First-principles data

Compound  Theory  Remark  Step-edge diffusion hop rate per path along the lower side of the step at 25 °C [s⁻¹]  Step-edge diffusion hop rate per path along the lower side of the step at 100 °C [s⁻¹]  Step-edge diffusion hop rate per path along the lower side of the step at 250 °C [s⁻¹]  Step-edge diffusion hop rate per path along the lower side of the step at 400 °C [s⁻¹]
Fe/Ir(111) (single adatom, B step, triangular microfacet)  transition-state theory on r2SCAN+rVV10  this method missed its lab check on barriers  60  8300  2.3e+06  5.2e+07
isolated In adatom at the A step of stepped Hf(0001) (square microfacet)  transition-state theory on r2SCAN+rVV10 with PBEsol's prefactor  this method missed its lab check on barriers; the slab's magnetism may be an artefact  320000  7.9e+06  3.1e+08  2.3e+09
a single Al adatom at an A step (with a square microfacet) of Pd(111)  transition-state theory on RPBE with PBEsol's prefactor  the same calculation in r2SCAN+rVV10 missed its lab check on barriers; the adatom is metastable, as it's lower once it enters or rearranges the surface; the slab's magnetism may be an artefact  760  76000  1.4e+07  2.6e+08